compound & space group & system & experimental value & theory & remark & result \\
\hline
In$_{2}$SbP & P-4m2 & - & - & WC & - & softest optical mode frequency at q = 0 (negative if unstable) 45.73 cm-1 \\
zinc blende CuI & - & -0.75% biaxial strain in the (111) plane & unstrained CuI (γ, F-43m): hole mass 1.4 m_e & GFN1-xTB (tight binding) & - & reciprocal of the direction-averaged inverse hole effective mass 0.805 m_0; total energy per atom referenced to zero strain 0.944 meV per atom; mean in-plane stress (negative in compression) -0.672 GPa \\
LaMnAl$_{4}$ & Pmma & - & - & GGA-PBE & - & mean atomic volume 18.9 Å3/atom \\
Ce$_{2}$ZrO$_{6}$ & Immm & +0.5% biaxial strain in the (100) plane & - & GGA-PBE & - & total energy per atom referenced to zero strain 0.508 meV per atom; mean in-plane stress (negative in compression) 1.487 GPa \\
Zn$_{8}$S$_{2}$Se$_{3}$Te$_{3}$ & Pm & -1.5% biaxial strain in the (001) plane & - & GGA-PBEsol & doubtful: the gap is so narrow that the bands may be inverted & reciprocal of the direction-averaged inverse hole effective mass 0.189 m_0 \\
BaCaMn$_{2}$Bi$_{4}$ & P4mm & +2% biaxial strain in the (100) plane, other dimensions held & - & GGA-PBEsol & not the ground state & average nearest-neighbor distance ⟨d$_{NN}$⟩ 3.083 Å; distance from calcium to the closest atom in its first coordination shell 3.403 Å; maximum distance from Ca to its first-shell neighbors 3.515 Å \\
Sn$_{2}$GeC & Pmm2 & - & - & PBE+D3(BJ) & doubtful & DOS within ~0.2 eV of E$_{F}$ 0.332 states/eV per atom; average Fermi velocity 6.858 10⁵ m/s \\
Sn$_{2}$SiGeO$_{8}$ & Immm & - & - & GGA-PBEsol & - & maximum distance from O to its first-shell neighbors 2.081 Å \\